DFT results

As measured, Mg2Si (Fm-3m) has a C44 of 46.4 GPa. Mg2Si (Fm-3m) was studied in optB88-vdW, where its c33 equals 117 GPa, its c44 equals 45.4 GPa and its c66 equals 45.4 GPa.
cubic tricobalt tetroxide was studied in PBE+D3 (remark: D3 may have made this false), where its c33 equals 309 GPa, its c44 equals 90.9 GPa and its c66 equals 90.9 GPa.